Calculated properties

Formula; Symmetry; Case; Functional; Remark; Interatomic distance for the most elongated Co–Co neighbor pair under 57.5% tensile strain [Å]; Interatomic distance for the most elongated Co–Co neighbor pair under 60% tensile strain [Å]; Interatomic distance for the most elongated Co–Co neighbor pair under 62.5% tensile strain [Å]; Interatomic distance for the most elongated Co–Co neighbor pair under 65% tensile strain [Å]; Interatomic distance for the most elongated Co–Co neighbor pair under 67.5% tensile strain [Å]; Interatomic distance for the most elongated Co–Co neighbor pair under 70% tensile strain [Å]
AlCo; Pm-3m; pulled along [100] under a steady isostatic pressure of 4 GPa, otherwise free to deform, stress and strain zeroed after pressurization; r2SCAN meta-GGA; "run without spin, though a magnetic state lies lower at the highest stress; past the first instability in r2SCAN"; 4.413; 4.483; 4.553; 4.623; 4.693; 4.763